DFT results

| Formula | Symmetry | Functional | Remark | Energy relative to the P-62m structure [meV/atom] |
|---|---|---|---|---|
| Ti₂Ge (titanium germanide) | #129 | HSE06 | doubtful: it includes the strain energy of another functional's geometry | 62.59 |
| Pd₂Ge (palladium germanide) | #129 | PET-OMat-S (machine-learned potential) | - | 50.24 |
| Ti₂Si (titanium silicide) | #194 | r2SCAN | - | 54.64 |
| intermetallic CaCuAl | #139 | HSE06 | doubtful: it includes the strain energy of another functional's geometry | -26.49 |
| ZrTiSi | I4/mmm | LDA | doubtful: it includes the strain energy of another functional's geometry | 17.22 |
| Pd2Si | P4/nmm | HSE06 | doubtful: it includes the strain energy of another functional's geometry | 73.48 |